Simulation summary

CH3 on clean α-Al2O3(0001) (molecular adsorbate, areal density 0.73 nm⁻²) was studied in r2SCAN+rVV10, where its shortest bond from adsorbate C to surface Al equals 2.27 Å and its largest change in C-H bond length on adsorption equals 0.005 Å.
CH3CH2CH(ads) on Al-terminated CuAl2(001), θ phase was studied in rev-vdW-DF2, where its shortest bond from adsorbate C to surface Al equals 2.00 Å, its longest C-H bond length within the adsorbate equals 1.11 Å and its C-C bond length within the adsorbate equals 1.53 Å.
atomic C adsorbed on Al/Sc-terminated Al3Sc(111) precovered with 13.8 Al per nm² (1.16 nm² cell) was studied in rev-vdW-DF2, where its shortest bond from adsorbate C to surface Al equals 1.93 Å and its shortest bond from adsorbate C to surface Sc equals 2.44 Å.
CpH adsorbed on Al-terminated Al3Ti(110) was studied in rev-vdW-DF2, where its shortest bond from adsorbate C to surface Al equals 2.18 Å and its longest C-C bond length within the adsorbate equals 1.52 Å.
CH2CHC adsorbed on Al-terminated γ-TiAl(110) was studied in rev-vdW-DF2, where its shortest bond from adsorbate C to surface Al equals 2.08 Å, its shortest bond from adsorbate C to surface Ti equals 2.08 Å, its longest C-C bond length within the adsorbate equals 1.43 Å and its longest C-H bond length within the adsorbate equals 1.10 Å.
Within rev-vdW-DF2, CHCC adsorbed on Al-terminated RuAl(100) is found to have a shortest bond from adsorbate C to surface Al of 2.04 Å, a longest C-C bond length within the adsorbate of 1.36 Å and a C-H bond length within the adsorbate of 1.10 Å.
Within rev-vdW-DF2, CCHCHCC/IrAl(110) with mixed Al/Ir termination is found to have a shortest bond from adsorbate C to surface Al of 2.00 Å, a shortest bond from adsorbate C to surface Ir of 2.03 Å, a longest C-C bond length within the adsorbate of 1.40 Å and a C-H bond length within the adsorbate of 1.09 Å.
CH3CCH(ads) on (Al,Ni)-terminated NiAl(110) with preadsorbed Al (12.8 nm⁻²) (slab area 0.94 × 10⁻¹⁴ cm² per cell) was studied in rev-vdW-DF2, where its shortest bond from adsorbate C to surface Al equals 2.00 Å, its C-H bond length within the adsorbate equals 1.10 Å and its longest C-C bond length within the adsorbate equals 1.51 Å.
CH/RhAl(110) with mixed Al/Rh termination was studied in rev-vdW-DF2, where its shortest bond from adsorbate C to surface Al equals 1.96 Å, its shortest bond from adsorbate C to surface Rh equals 2.31 Å and its C-H bond length within the adsorbate equals 1.10 Å.